formula & system & method & remark & mean internuclear distance r of the bonds taking part in the stretch [Å] \\
\hline
(101) surface of α-cristobalite SiO2 with 4.9 Q³ silanols/nm² & band of the Hf-O stretch of OH bonded to Hf and Zr (one mode per cell) at the reacting site after the step Zr-O-H* + HfCl4 → Zr-O-HfCl3* + HCl (earlier: ZrCl4 binds at O-H and loses Cl as HCl, then H2O replaces the grafted group's Cl with OH, releasing HCl (three times)), simulation cell of 1.6 nm² & rev-vdW-DF2 & the product may have lower forms & 2.181 \\